Calculated properties

r2SCAN+rVV10 gives a 3-atom In cluster on TiN(111) terminated by a complete F layer at the positions of the next N layer (lowest-lying isomer found, unreacted with the support) (remark: this method missed its lab check; a larger cell may hold a lower, longer shape; an idealized termination) a binding energy per atom against isolated adatoms (positive if bound) of 0.32 eV, an energy to detach one atom as an isolated adatom of 0.64 eV and a binding energy per atom against free atoms (positive if bound) of 1.23 eV.